When an atomically thin sheet of BiSbTe3 (C2/m, monoclinic) (layer number N = 1) is calculated with hybrid DFT (HSE06), the calculated smallest direct gap is 1.429 eV.